According to DD-PBE0 on HSE06 geometries, arsenic substituting for gallium (As$_{Ga}$) in GaN (charge +1, spin 1/2, about C3v symmetry, nucleus: Ga with 4 N at 1.95 Å, 3.03 Å from the atom with the most spin) (remark: this charge is never the stable one; the isotropic part lacks core polarization) has a Fermi contact term for ⁶⁹Ga of -9.96 MHz and an axial hyperfine coupling constant b of ⁶⁹Ga (with A∥ = a + 2b) of 0.57 MHz.